Simulation summary

compound, symmetry, system, theory, remark, result
Hf2ZrNbSe8, "P-3m1, #164", -, PBE+D3(BJ), -, "near-Fermi-level density of states (DOS, window half-width ≈ 0.4 eV) 0.269 states/eV per atom"
Hf3NbFe8, "P3m1, #156", "uniaxial strain ∥ [0001]: +1.6%, transverse dimensions constant", LAK, -, "near-Fermi-level density of states (DOS, window half-width ≈ 0.4 eV) 0.513 states/eV per atom; spin polarization P close to the Fermi level 18.53 %; largest local magnetic moment (spin contribution) 2.683 μ_B"
Mo4AlSe8, "F-43m, #216", F-43m starting geometry, GGA-PBE, doubtful, "near-Fermi-level density of states (DOS, window half-width ≈ 0.4 eV) 0.376 states/eV per atom; spin polarization P close to the Fermi level -26.38 %"
TaTi3Se8, P-3m1, +2.4% biaxial strain in the (0001) plane, PBE+D3(BJ), -, "near-Fermi-level density of states (DOS, window half-width ≈ 0.4 eV) 0.391 states/eV per atom; strain energy Es 10.11 meV/atom; average in-plane stress (σxx + σyy)/2 (tensile > 0) 3.351 GPa"
Pb3CdSn2S6, "Cmmm, #65", (100) plane strained biaxially by +1.5%, GGA-PBEsol, "doubtful: the average over energy may be far from the value at the Fermi level itself, and can even change the other way", "near-Fermi-level density of states (DOS, window half-width ≈ 0.4 eV) 0.055 states/eV per atom"
La4Mn3FeSi4, "Pmm2, #25", -, LAK, -, "near-Fermi-level density of states (DOS, window half-width ≈ 0.4 eV) 0.788 states/eV per atom; spin polarization P close to the Fermi level -35.38 %; largest local magnetic moment (spin contribution) 3.045 μ_B"
FeCoPtNi, "Pm, #6", uniaxial [100] strain of -1.5%, r2SCAN meta-GGA, -, "near-Fermi-level density of states (DOS, window half-width ≈ 0.4 eV) 0.773 states/eV per atom; spin polarization P close to the Fermi level -60.07 %; largest local magnetic moment (spin contribution) 3.056 μ_B"
HfNbN2, Imma, -, SCAN, -, "near-Fermi-level density of states (DOS, window half-width ≈ 0.4 eV) 0.367 states/eV per atom"
PtNi3Si4, "Pmc21, #26", uniaxial [100] strain of -1%, GGA-PBE, -, "near-Fermi-level density of states (DOS, window half-width ≈ 0.4 eV) 0.282 states/eV per atom; uniaxial normal stress (compression negative) -1.347 GPa"
Co4NiSi10, "R-3m, #166", [1-100]–[0001] shear strain: +3%, GGA-PBEsol, -, "near-Fermi-level density of states (DOS, window half-width ≈ 0.4 eV) 0.297 states/eV per atom; strain energy Es 2.614 meV/atom; shear stress 2.218 GPa"
HfTiVN3, "P-3m1, #164", "ordered, space group P-3m1, 0% unlike pairs", WC, -, "near-Fermi-level density of states (DOS, window half-width ≈ 0.4 eV) 0.505 states/eV per atom"
W3MoGeSi7, I4mm, -3% biaxial strain in the (110) plane, GGA-PBE, -, "near-Fermi-level density of states (DOS, window half-width ≈ 0.4 eV) 0.133 states/eV per atom; strain energy Es 41.85 meV/atom; average in-plane stress (σxx + σyy)/2 (tensile > 0) -16.53 GPa"
HfW3C2, "P63/mmc, #194", -, GGA-PBEsol, -, "near-Fermi-level density of states (DOS, window half-width ≈ 0.4 eV) 0.719 states/eV per atom"
Hf2ZrC3, "P21/m, #11", -, revTPSS, -, "near-Fermi-level density of states (DOS, window half-width ≈ 0.4 eV) 0.146 states/eV per atom"
TiTa2NbO8, "C2/m, #12", same cell size and shape as TiV2NbO8, BLYP, -, "near-Fermi-level density of states (DOS, window half-width ≈ 0.4 eV) 0.542 states/eV per atom"
InAl5N5Sb, P3m1, +1% biaxial strain in the (0001) plane, PBE+D3(BJ), doubtful, "near-Fermi-level density of states (DOS, window half-width ≈ 0.4 eV) 0.135 states/eV per atom"
LaThW2B8, Amm2, -0.75% biaxial strain in the (001) plane, GGA-PBEsol, -, "near-Fermi-level density of states (DOS, window half-width ≈ 0.4 eV) 0.230 states/eV per atom; strain energy Es 2.105 meV/atom; average in-plane stress (σxx + σyy)/2 (tensile > 0) -4.156 GPa"
VSiC2, "Pm, #6", same cell size and shape as HfSiC2, GGA-PBEsol, -, "near-Fermi-level density of states (DOS, window half-width ≈ 0.4 eV) 0.332 states/eV per atom"
Ta3CN2, "Imm2, #44", (001) plane strained biaxially by +2%, GGA-PBEsol, -, "near-Fermi-level density of states (DOS, window half-width ≈ 0.4 eV) 0.231 states/eV per atom; strain energy Es 17.23 meV/atom; average in-plane stress (σxx + σyy)/2 (tensile > 0) 11.68 GPa"
Pb2Si4CGe5, P3m1, -, DFT-LDA, -, "near-Fermi-level density of states (DOS, window half-width ≈ 0.4 eV) 0.378 states/eV per atom"
VW2MoSe8, "P3m1, #156", -, GGA-PBE, -, "near-Fermi-level density of states (DOS, window half-width ≈ 0.4 eV) 0.159 states/eV per atom; spin polarization P close to the Fermi level -25.77 %; largest local magnetic moment (spin contribution) 1.187 μ_B"
W3CrO12, "Pmmm, #47", -, GGA-PBEsol, -, "near-Fermi-level density of states (DOS, window half-width ≈ 0.4 eV) 0.357 states/eV per atom"
titanium aluminum carbide 312 MAX phase, -, -, r2SCAN meta-GGA, -, "near-Fermi-level density of states (DOS, window half-width ≈ 0.4 eV) 0.297 states/eV per atom"
Ti2PdZn, P4/mmm, -, rVV10, -, "near-Fermi-level density of states (DOS, window half-width ≈ 0.4 eV) 1.172 states/eV per atom"